Relaxed structures from a DFT study of a Si vacancy near the interface of SiO2 on 4H-SiC(1-100)

They can include metastable forms and reference structures, such as a clean host or a free molecule. Learned potentials proposed many of the starting structures, and made any amorphous part.

A periodic cell (C80H4O69Si111, charge -1, net moment 1 μB), relaxed in r2SCAN:
264
Lattice="12.3112 0 0 0 10.0772 0 -0.1149 0.7693 25.09" pbc="T T T"
C 4.586 7.213 0.141
Si 7.615 5.159 0.203
Si 4.552 5.274 0.163
C 7.771 7.082 0.188
C 1.471 7.165 0.231
H 3.034 9.993 0.218
Si 10.737 5.136 0.348
Si 1.473 5.279 0.289
C 10.737 7.029 0.371
O 5.517 1.972 0.495
Si 3.017 2.741 1.019
Si 12.291 2.632 1.144
C 3.035 4.643 1.143
C 9.157 4.555 1.149
C 6.08 4.795 1.071
Si 3.039 7.718 1.126
Si 6.161 7.718 1.079
C 12.301 4.521 1.153
Si 12.269 7.748 1.183
Si 9.209 7.76 1.196
C 2.995 9.561 1.226
C 9.158 9.646 1.192
C 12.196 9.624 1.189
Si 9.182 2.715 1.265
C 6.14 9.573 1.3
C 4.582 1.934 1.706
Si 1.471 0.17 2.031
C 1.542 2.063 1.992
Si 4.545 0.081 2.072
Si 10.696 0.188 2.1
C 10.774 2.08 2.084
Si 7.66 0.18 2.152
C 7.813 1.998 2.182
Si 3.066 5.208 2.914
Si 6.138 5.198 2.853
Si 9.189 5.207 2.921
Si 12.293 5.181 2.933
C 3.063 7.098 2.917
C 6.161 7.103 2.9
C 12.29 7.084 2.941
C 9.214 7.104 2.953
Si 4.694 2.681 3.639
Si 1.545 2.683 3.775
Si 7.695 2.689 3.826
Si 10.764 2.688 3.839
C 1.527 4.571 3.82
C 4.611 4.564 3.769
C 7.667 4.581 3.814
C 10.745 4.579 3.818
Si 1.522 7.722 3.813
Si 4.616 7.714 3.792
Si 7.671 7.72 3.83
Si 10.751 7.722 3.833
C 1.496 9.612 3.819
C 4.582 9.6 3.852
C 7.682 9.592 3.896
C 10.736 9.61 3.859
C 3.112 2.058 4.604
Si 3.047 0.164 4.69
Si 6.136 0.162 4.713
Si 9.213 0.175 4.749
Si 12.285 0.168 4.716
C 0.006 2.065 4.703
C 6.145 2.053 4.673
C 9.242 2.069 4.758
Si 1.521 5.202 5.593
Si 4.607 5.186 5.552
Si 7.678 5.204 5.581
Si 10.752 5.209 5.59
C 1.521 7.098 5.603
C 4.608 7.086 5.578
C 7.684 7.093 5.608
C 10.757 7.1 5.612
Si 3.082 2.681 6.409
Si 6.14 2.682 6.435
Si -0.011 2.688 6.47
Si 9.236 2.691 6.503
C -0.025 4.578 6.491
C 3.07 4.569 6.472
C 6.134 4.567 6.458
C 9.224 4.58 6.491
Si -0.021 7.725 6.494
Si 3.069 7.718 6.471
Si 6.145 7.72 6.471
Si 9.22 7.727 6.494
C -0.021 9.612 6.498
C 3.051 9.612 6.478
C 6.139 9.609 6.49
C 9.228 9.613 6.52
C 1.531 2.061 7.33
C 4.604 2.057 7.312
Si 4.597 10.239 7.347
C 7.678 2.061 7.352
C 10.78 2.072 7.407
Si 1.518 10.244 7.365
Si 7.682 10.245 7.371
Si 10.765 10.25 7.398
Si 6.134 5.204 8.221
C 6.155 7.096 8.248
Si -0.035 5.209 8.27
Si 3.069 5.2 8.259
Si 9.223 5.213 8.26
C -0.027 7.102 8.287
C 3.072 7.097 8.265
C 9.224 7.105 8.277
Si 1.51 2.68 9.104
Si 4.606 2.686 9.062
Si 7.675 2.691 9.113
C 1.506 4.57 9.139
C 7.667 4.579 9.096
Si 1.525 7.726 9.145
Si 4.631 7.713 9.136
C 4.605 9.598 9.121
C 7.69 9.616 9.15
Si 10.771 2.698 9.184
C 4.619 4.575 9.159
C 10.743 4.59 9.211
Si 7.686 7.731 9.151
Si 10.743 7.733 9.184
C 1.512 9.614 9.153
C 10.77 9.621 9.182
C 3.068 2.031 9.907
C 6.12 2.054 9.954
C 9.21 2.065 10.02
Si 3.071 10.211 10.002
Si 6.138 10.247 9.99
Si 9.228 10.258 10.044
C 0.008 2.083 10.102
Si -0.01 10.256 10.08
Si 7.658 5.221 10.839
Si 1.498 5.22 10.904
C 1.53 7.112 10.928
C 4.673 7.098 10.93
C 7.691 7.119 10.942
Si 4.658 5.205 10.97
Si 10.731 5.245 11.012
C 10.723 7.137 11
Si 3.049 2.685 11.601
Si 6.079 2.663 11.703
C 3.045 4.574 11.739
Si 9.222 2.675 11.787
C 9.133 4.55 11.772
Si 3.119 7.683 11.773
Si -0.016 7.751 11.807
Si 6.183 7.788 11.831
C 3.084 9.554 11.793
C 6.147 9.662 11.763
C 9.231 9.681 11.839
Si 0.002 2.742 11.916
C 6.216 4.536 11.854
C -0.03 4.637 11.919
Si 9.186 7.803 11.879
C -0.008 9.614 11.881
C 1.626 2.037 12.644
C 4.528 2.077 12.584
C 7.615 2.107 12.627
Si 4.601 10.263 12.649
C 10.749 2.077 12.708
Si 1.578 10.21 12.682
Si 7.658 10.319 12.668
Si 10.772 10.282 12.784
O 8.707 4.934 13.145
O 3.283 6.915 13.234
O -0.048 7.096 13.313
Si 2.997 5.321 13.444
Si 7.162 4.438 13.516
O 6.388 7.489 13.466
O 8.98 7.556 13.518
Si 0.094 5.494 13.6
H 10.684 2.47 13.732
O 2.139 2.504 13.948
O 7.318 2.825 13.882
Si 3.783 2.764 14.115
H 4.632 9.813 14.057
O 1.57 5.225 14.193
O 1.723 9.708 14.217
O 7.616 9.719 14.189
O 4.019 4.393 14.316
Si 7.66 8.089 14.338
O 10.828 9.827 14.362
O 11.373 5.081 14.771
O 6.662 5.116 14.863
O 4.226 2.081 15.486
Si 1.756 9.01 15.668
O 2.785 7.75 15.762
O 7.647 7.828 15.937
Si 11.184 9.428 15.894
O 0.232 8.536 15.976
Si 11.312 4.705 16.341
Si 6.108 5.185 16.375
O 5.079 6.44 16.428
O 10.985 3.122 16.453
O 9.95 8.698 16.604
O 2.277 10.126 16.737
O 11.505 0.643 16.791
Si 3.998 7.554 16.835
Si 4.191 2.863 16.904
O 5.474 3.817 16.963
O 2.937 3.877 17.041
O 10.105 5.5 17.045
O 0.431 4.957 17.098
O 4.625 9.062 17.081
Si 8.499 8.384 17.243
O 7.407 5.305 17.281
Si 11.677 2.063 17.464
O 0.918 2.454 17.688
Si 3.582 10.181 17.711
Si 1.519 3.957 17.796
O 4.158 1.607 17.933
Si 8.798 5.573 18.002
O 7.774 9.679 17.954
O 3.303 7.127 18.238
O 8.675 7.178 18.348
O 11.018 2.177 18.925
O 8.922 4.403 19.13
O 3.175 9.628 19.177
O 1.804 4.38 19.324
Si 8.021 10.259 19.491
Si 3.34 8.057 19.572
O 9.594 9.844 19.609
O 7.895 1.846 19.764
O 4.806 7.852 20.2
Si 8.56 3.311 20.309
O 11.694 8.219 20.333
Si 11.273 2.213 20.529
O 2.074 7.642 20.452
O 7.017 9.385 20.465
Si 10.671 9.428 20.742
Si 1.203 4.394 20.827
O 11.53 0.698 21.045
O 0.204 3.131 20.977
O 0.363 5.779 20.997
O 9.901 2.851 21.098
Si 0.6 7.383 21.055
Si 6.091 8.183 21.125
O 6.878 6.774 21.326
O 7.767 4.267 21.389
O 2.445 4.222 21.875
O 9.676 9.03 21.938
Si 7.78 5.71 22.18
O 9.217 6.496 22.345
O 5.479 8.604 22.548
O 0.622 7.903 22.564
Si 9.369 7.956 23.077
O 2.902 9.051 23.138
Si 2.735 4.549 23.44
O 4.1 5.423 23.726
O 7.322 5.459 23.715
Si 1.374 8.808 23.656
Si 4.436 9.067 23.682
O 0.655 10.286 23.67
O 10.358 0.876 23.909
O 1.447 5.457 23.856
O 8.005 8.362 23.908
O 4.832 10.649 23.935
H 10.666 5.496 24.025
O 10.66 8.135 24.043
O 7.393 1.272 24.103
O 2.778 3.264 24.462
Si 11.875 1.021 24.56
Si 8.953 1.295 24.668
O 12.164 2.633 24.752
O 9.155 2.905 24.834
Si 5.941 1.291 24.899

A periodic cell (C80H4O69Si111, charge -2, net moment 2 μB), relaxed in r2SCAN:
264
Lattice="12.3112 0 0 0 10.0772 0 -0.1149 0.7693 25.09" pbc="T T T"
Si 7.599 5.138 0.206
Si 4.547 5.268 0.192
C 7.766 7.065 0.19
C 1.489 7.186 0.24
C 4.595 7.191 0.157
H 3.057 10.031 0.167
Si 1.487 5.295 0.309
Si 10.743 5.141 0.361
C 10.746 7.032 0.378
Si 6.164 7.794 1.04
Si 3.07 2.787 1.104
C 9.154 4.543 1.135
C 6.068 4.768 1.096
Si 3.069 7.772 1.121
C 6.17 9.675 1.132
Si 9.163 2.695 1.222
Si 12.304 2.651 1.16
C -0.006 4.54 1.172
C 3.032 4.68 1.181
Si 9.21 7.767 1.186
Si 12.283 7.767 1.181
C 3.054 9.633 1.192
C 9.198 9.649 1.175
C 12.238 9.643 1.197
Si 1.516 0.208 2.029
Si 4.629 0.237 1.986
C 1.536 2.097 2.028
Si 7.649 0.211 2.067
Si 10.715 0.199 2.086
C 4.435 2.064 2.079
C 10.762 2.091 2.073
C 7.79 2.026 2.174
Si 6.113 5.225 2.867
Si 9.174 5.214 2.911
Si 12.288 5.205 2.943
Si 3.058 5.255 2.939
C 3.06 7.147 2.921
C 6.152 7.144 2.875
C 9.207 7.115 2.948
C 12.29 7.109 2.947
Si 1.529 2.711 3.807
Si 4.597 2.725 3.774
Si 7.654 2.714 3.821
Si 10.742 2.707 3.829
C 1.517 4.604 3.844
C 4.589 4.615 3.819
C 7.649 4.606 3.817
C 10.732 4.599 3.82
Si 10.745 7.743 3.826
Si 1.523 7.758 3.814
Si 4.616 7.773 3.776
Si 7.661 7.752 3.808
C 1.508 9.646 3.822
C 4.601 9.653 3.804
C 7.672 9.627 3.852
C 10.738 9.631 3.856
Si 3.063 0.203 4.683
Si 6.129 0.197 4.692
Si 9.199 0.199 4.723
Si 12.285 0.195 4.71
C -0.021 2.092 4.717
C 3.052 2.097 4.718
C 6.12 2.09 4.708
C 9.216 2.094 4.753
Si 1.51 5.233 5.609
Si 4.591 5.237 5.577
Si 7.663 5.234 5.581
Si 10.738 5.232 5.59
C 1.515 7.13 5.612
C 4.6 7.134 5.582
C 7.672 7.125 5.602
C 10.748 7.124 5.613
Si -0.031 2.713 6.481
Si 3.045 2.714 6.47
Si 6.128 2.711 6.456
Si 9.217 2.714 6.5
C 3.054 4.606 6.506
C 6.122 4.601 6.476
C 9.209 4.605 6.496
C 12.271 4.604 6.504
Si -0.029 7.751 6.494
Si 3.063 7.753 6.476
Si 6.136 7.755 6.469
Si 9.208 7.753 6.486
C -0.028 9.639 6.501
C 3.049 9.641 6.483
C 6.134 9.642 6.488
C 9.216 9.64 6.511
C 4.591 2.087 7.341
Si 4.592 10.268 7.349
C 1.498 2.088 7.372
C 7.668 2.089 7.369
C 10.759 2.097 7.417
Si 1.51 10.271 7.369
Si 7.673 10.272 7.367
Si 10.752 10.275 7.392
Si 6.124 5.232 8.232
Si 3.055 5.231 8.28
Si 9.21 5.237 8.263
Si 12.263 5.233 8.279
C -0.036 7.127 8.295
C 3.062 7.126 8.279
C 6.146 7.125 8.254
C 9.213 7.13 8.278
Si 1.488 2.704 9.13
Si 4.595 2.711 9.082
Si 7.665 2.714 9.124
C 7.657 4.603 9.11
Si 4.623 7.74 9.142
C 4.597 9.624 9.131
Si 10.755 2.72 9.192
C 1.49 4.596 9.16
C 4.609 4.601 9.178
C 10.73 4.613 9.223
Si 1.515 7.751 9.153
Si 7.677 7.756 9.152
Si 10.732 7.756 9.184
C 1.502 9.637 9.163
C 7.682 9.641 9.155
C 10.758 9.645 9.185
C 3.054 2.054 9.926
C 6.111 2.077 9.972
C 9.198 2.087 10.036
Si 3.061 10.234 10.009
Si 6.13 10.27 9.997
Si 9.218 10.28 10.049
C -0.012 2.105 10.126
Si -0.022 10.278 10.086
Si 7.649 5.24 10.85
Si 1.484 5.241 10.92
C 1.519 7.132 10.942
C 4.665 7.119 10.94
C 7.682 7.139 10.948
Si 4.648 5.226 10.982
Si 10.719 5.264 11.022
C 10.713 7.157 11.004
Si 3.036 2.704 11.617
Si 6.069 2.681 11.718
Si 9.21 2.691 11.802
C 3.034 4.593 11.755
C 9.122 4.568 11.787
Si 3.111 7.702 11.78
Si -0.029 7.768 11.816
Si 6.175 7.806 11.837
C 3.074 9.574 11.803
C 6.139 9.68 11.773
C 9.221 9.699 11.848
Si -0.015 2.759 11.934
C 6.208 4.555 11.869
C -0.045 4.655 11.939
Si 9.177 7.821 11.881
C -0.019 9.631 11.893
C 4.516 2.095 12.601
C 7.604 2.121 12.643
C 1.612 2.055 12.66
C 10.735 2.092 12.73
Si 1.568 10.227 12.692
Si 4.592 10.281 12.658
Si 7.649 10.332 12.681
Si 10.761 10.295 12.797
O 8.698 4.947 13.164
O 3.28 6.93 13.24
O 12.242 7.11 13.325
Si 7.153 4.452 13.528
Si 2.989 5.338 13.456
O 6.383 7.499 13.473
O 8.976 7.567 13.52
Si 0.082 5.511 13.619
H 10.666 2.481 13.756
O 7.309 2.84 13.899
O 2.123 2.522 13.965
Si 3.767 2.777 14.131
H 4.624 9.827 14.065
O 1.562 5.25 14.206
O 1.716 9.726 14.23
O 7.611 9.724 14.201
O 4.002 4.406 14.336
Si 7.657 8.093 14.346
O 10.818 9.827 14.374
O 11.381 5.093 14.809
O 6.646 5.123 14.875
O 4.203 2.078 15.497
O 2.792 7.744 15.736
Si 1.756 8.999 15.667
O 7.652 7.81 15.94
Si 11.184 9.405 15.899
O 0.233 8.511 15.965
O 11.025 3.086 16.447
Si 11.33 4.676 16.37
Si 6.105 5.164 16.393
O 5.071 6.414 16.46
O 9.954 8.668 16.612
O 11.522 0.609 16.804
Si 3.981 7.53 16.834
O 2.272 10.095 16.759
Si 4.19 2.84 16.926
O 5.48 3.786 16.969
O 2.95 3.865 17.088
O 0.443 4.928 17.14
O 10.112 5.437 17.09
O 4.618 9.031 17.093
O 7.412 5.272 17.286
Si 8.505 8.341 17.258
Si 11.702 2.031 17.474
O 0.943 2.423 17.704
Si 3.579 10.146 17.734
Si 1.53 3.93 17.844
O 4.159 1.573 17.942
Si 8.796 5.516 18.036
O 7.77 9.621 17.978
O 3.232 7.106 18.209
O 8.685 7.129 18.355
O 11.04 2.148 18.93
O 8.894 4.332 19.151
O 3.18 9.584 19.199
O 1.812 4.336 19.374
Si 8.02 10.179 19.527
Si 3.342 8.001 19.567
O 9.601 9.779 19.613
O 7.893 1.765 19.791
O 4.845 7.761 20.088
Si 8.558 3.228 20.342
O 11.716 8.154 20.313
Si 11.293 2.153 20.538
O 2.098 7.582 20.477
O 7.019 9.284 20.486
Si 10.689 9.359 20.74
Si 1.216 4.344 20.886
O 0.212 3.079 21.003
O 0.381 5.735 21.046
O 11.559 10.706 21.02
O 9.915 2.771 21.103
Si 0.615 7.342 21.078
Si 6.109 8.021 21.076
O 6.947 6.635 21.199
O 7.791 4.165 21.436
O 2.446 4.164 21.937
O 9.699 8.956 21.931
Si 7.802 5.633 22.178
O 9.246 6.421 22.321
O 5.437 8.217 22.511
O 0.598 7.916 22.566
Si 9.378 7.879 23.07
O 2.926 8.925 23.095
Si 2.758 4.519 23.501
Si 4.473 8.89 23.617
O 7.32 5.476 23.711
Si 1.406 8.791 23.653
O 0.76 10.303 23.682
O 5.004 10.402 23.694
O 4.088 5.442 23.755
O 7.644 0.893 23.854
O 10.487 0.863 23.886
O 1.46 5.445 23.886
O 7.999 8.23 23.879
H 10.689 5.495 24.04
O 10.655 8.112 24.043
Si 6.109 1.255 24.5
O 5.768 2.758 24.546
Si 11.969 1.036 24.568
Si 9.042 1.211 24.593
O 2.797 3.27 24.556
O -0.097 2.655 24.766
O 9.119 2.833 24.81

A periodic cell (C80H4O69Si111, net moment 2 μB), relaxed in r2SCAN:
264
Lattice="12.3112 0 0 0 10.0772 0 -0.1149 0.7693 25.09" pbc="T T T"
O 8.904 2.046 0.054
Si 7.573 5.064 0.212
Si 4.496 5.292 0.15
C 7.721 7.019 0.241
C 1.479 7.208 0.242
C 4.598 7.228 0.152
H 3.026 10.059 0.189
Si 1.45 5.314 0.306
Si 10.713 5.117 0.358
C 10.727 7.015 0.377
C 5.986 4.398 1.046
Si 2.999 2.81 1.09
C 5.713 2.853 1.06
Si 3.051 7.784 1.137
Si 6.156 7.78 1.067
Si 12.281 2.658 1.173
C 9.127 4.54 1.174
C 12.28 4.54 1.178
C 3.005 4.699 1.167
Si 9.197 7.71 1.222
Si 12.265 7.759 1.188
C 9.185 9.6 1.222
C 12.217 9.64 1.198
C 3.046 9.659 1.212
C 6.173 9.689 1.22
Si 9.127 2.722 1.522
C 4.607 2.202 1.901
Si 1.491 0.201 2.043
Si 4.605 0.253 2.027
C 1.527 2.093 2.026
Si 10.721 0.166 2.125
C 10.767 2.055 2.121
Si 7.689 0.11 2.177
C 6.154 7.087 2.844
Si 6.106 5.168 2.86
Si 9.184 5.218 2.94
Si 3.045 5.255 2.938
C 3.058 7.143 2.917
C 12.291 7.098 2.948
Si 12.283 5.198 2.953
C 9.223 7.096 2.976
Si 4.62 2.724 3.748
Si 7.8 2.682 3.685
Si 1.539 2.706 3.811
C 1.519 4.595 3.838
C 4.586 4.602 3.801
C 7.649 4.583 3.794
C 10.738 4.577 3.83
Si 1.519 7.746 3.825
Si 4.612 7.749 3.773
Si 7.672 7.69 3.831
C 1.509 9.634 3.821
C 4.606 9.649 3.799
Si 10.784 2.685 3.871
Si 10.761 7.721 3.854
C 7.685 9.563 3.909
C 10.752 9.603 3.875
C 6.193 2.07 4.581
Si -0.013 0.176 4.734
Si 3.063 0.181 4.693
Si 6.142 0.178 4.702
C 9.247 2.047 4.734
C 0.014 2.073 4.727
C 3.089 2.078 4.662
Si 9.226 0.156 4.762
Si 1.517 5.221 5.614
Si 4.6 5.223 5.575
Si 7.667 5.197 5.582
Si 10.75 5.212 5.605
C 1.522 7.115 5.608
C 4.61 7.122 5.565
C 7.679 7.086 5.605
C 10.76 7.101 5.622
Si 3.072 2.699 6.448
Si 6.168 2.692 6.4
Si -0.009 2.698 6.494
Si 9.228 2.689 6.492
C -0.026 4.587 6.503
C 3.067 4.59 6.487
C 6.129 4.575 6.453
C 9.216 4.577 6.483
Si -0.018 7.733 6.51
Si 3.071 7.737 6.478
Si 6.146 7.735 6.471
Si 9.219 7.723 6.501
C -0.015 9.62 6.506
C 3.059 9.626 6.474
C 6.144 9.626 6.478
C 9.23 9.61 6.524
C 4.624 2.069 7.29
C 7.68 2.067 7.342
Si 4.604 10.251 7.347
C 1.528 2.072 7.352
C 10.772 2.076 7.401
Si 1.524 10.255 7.376
Si 7.684 10.251 7.373
Si 10.768 10.254 7.406
Si 6.134 5.21 8.225
C 6.154 7.105 8.241
Si -0.036 5.217 8.285
Si 3.067 5.214 8.276
Si 9.22 5.214 8.263
C -0.025 7.109 8.294
C 3.073 7.11 8.266
C 9.223 7.106 8.276
Si 1.509 2.69 9.123
Si 4.617 2.695 9.058
Si 7.675 2.697 9.113
C 1.505 4.58 9.149
C 7.666 4.583 9.094
Si 4.633 7.723 9.14
C 4.608 9.608 9.118
C 7.691 9.622 9.146
Si 10.767 2.703 9.187
C 4.621 4.584 9.159
C 10.74 4.595 9.212
Si 1.527 7.735 9.155
Si 7.686 7.737 9.153
Si 10.743 7.738 9.19
C 1.516 9.622 9.157
C 10.771 9.626 9.183
C 3.077 2.04 9.904
C 6.123 2.061 9.953
C 9.208 2.07 10.018
Si 3.076 10.219 10.008
Si 6.14 10.254 9.993
Si 9.228 10.264 10.048
C 0.004 2.089 10.106
Si -0.009 10.262 10.087
Si 7.657 5.226 10.842
Si 1.497 5.228 10.917
C 1.531 7.119 10.934
C 4.674 7.105 10.928
C 7.69 7.124 10.939
Si 4.659 5.211 10.976
Si 10.729 5.249 11.02
C 10.723 7.142 11
Si 3.054 2.692 11.605
Si 6.079 2.668 11.707
C 3.047 4.58 11.743
Si 9.22 2.679 11.791
C 9.131 4.555 11.774
Si 3.121 7.69 11.777
Si -0.018 7.756 11.814
Si 6.183 7.793 11.831
C 3.086 9.561 11.794
C 6.148 9.668 11.761
C 9.23 9.686 11.839
Si -0.001 2.747 11.923
C 6.216 4.541 11.853
C -0.033 4.642 11.926
Si 9.184 7.808 11.88
C -0.008 9.618 11.884
C 1.626 2.042 12.641
C 4.529 2.082 12.589
C 7.614 2.11 12.628
C 10.747 2.081 12.711
Si 1.579 10.215 12.687
Si 4.603 10.269 12.654
Si 7.658 10.322 12.672
Si 10.771 10.285 12.79
O 8.704 4.939 13.146
O 3.291 6.919 13.234
O -0.057 7.098 13.317
Si 7.16 4.442 13.52
Si 2.999 5.327 13.452
O 6.387 7.49 13.462
O 8.978 7.557 13.514
Si 0.09 5.498 13.613
H 10.677 2.474 13.736
O 2.136 2.514 13.943
O 7.316 2.829 13.882
Si 3.779 2.767 14.123
H 4.637 9.814 14.059
O 1.571 5.235 14.196
O 1.726 9.712 14.22
O 7.615 9.718 14.189
O 4.016 4.395 14.324
Si 7.658 8.088 14.338
O 10.823 9.824 14.364
O 11.378 5.078 14.789
O 6.65 5.119 14.861
O 4.206 2.077 15.494
Si 1.756 9.007 15.669
O 2.785 7.747 15.756
O 7.645 7.819 15.934
Si 11.182 9.421 15.896
O 0.231 8.53 15.971
Si 11.317 4.698 16.36
Si 6.102 5.173 16.378
O 5.071 6.425 16.445
O 10.986 3.116 16.475
O 9.948 8.689 16.607
O 2.276 10.116 16.745
O 11.506 0.635 16.793
Si 3.987 7.54 16.839
Si 4.189 2.85 16.919
O 5.475 3.801 16.962
O 2.939 3.865 17.083
O 0.437 4.948 17.117
O 10.112 5.492 17.068
O 4.62 9.042 17.1
Si 8.495 8.372 17.24
O 7.41 5.289 17.271
Si 11.673 2.048 17.479
O 0.911 2.444 17.722
Si 3.58 10.167 17.721
Si 1.515 3.946 17.824
O 4.165 1.589 17.942
O 7.768 9.668 17.949
Si 8.793 5.562 18.006
O 3.268 7.113 18.234
O 8.663 7.168 18.35
O 11.005 2.137 18.941
O 8.9 4.393 19.141
O 3.167 9.614 19.189
O 1.782 4.372 19.358
Si 7.993 10.241 19.486
Si 3.309 8.037 19.569
O 9.56 9.817 19.64
O 7.869 1.826 19.763
O 4.77 7.807 20.208
Si 8.536 3.287 20.304
O 11.644 8.191 20.393
O 6.979 9.36 20.449
Si 11.245 2.187 20.543
O 2.037 7.637 20.454
Si 10.622 9.409 20.782
Si 1.171 4.371 20.854
O 0.172 3.109 21.003
O 11.485 0.676 21.089
O 9.872 2.832 21.104
O 0.349 5.764 21.054
Si 0.576 7.371 21.081
Si 6.071 8.146 21.101
O 6.871 6.746 21.32
O 7.741 4.232 21.4
O 2.405 4.179 21.919
O 9.615 9.021 21.982
Si 7.765 5.678 22.169
O 9.21 6.454 22.344
O 5.475 8.551 22.543
O 0.628 7.909 22.59
Si 9.334 7.908 23.09
O 2.907 9.086 23.157
Si 2.703 4.54 23.466
O 7.309 5.433 23.718
O 4.051 5.456 23.723
Si 1.374 8.838 23.659
Si 4.45 9.064 23.657
O 0.659 10.32 23.675
O 7.543 1.017 23.93
O 1.415 5.443 23.895
O 7.958 8.213 23.945
O 4.896 10.646 23.871
O 10.382 1.013 23.96
H 10.638 5.46 24.039
O 10.621 8.144 24.057
O 2.827 3.287 24.535
Si 11.91 1.069 24.583
Si 8.962 1.246 24.721
Si 6.109 1.271 24.698
O 12.191 2.681 24.778
O 5.914 2.909 24.989
